Computed values

compound  case  functional  remark  boron-11 hyperfine tensor eigenvalue closest to zero [MHz]  middle ¹¹B hyperfine tensor eigenvalue (ordered by magnitude) [MHz]  largest-magnitude principal value of the ¹¹B hyperfine tensor [MHz]  core polarisation term of the ¹¹B isotropic HFCC [MHz]
c-BN  N(B), charge -1, spin 1/2, about Cs symmetry, nucleus: B with 4 N at 1.55 to 1.61 Å, 3.11 Å from the atom with the most spin, mean of 2 alike  HSE06  in a test radical the isotropic part was over 25% off the all-electron value  2.55  2.79  6.72  -0.29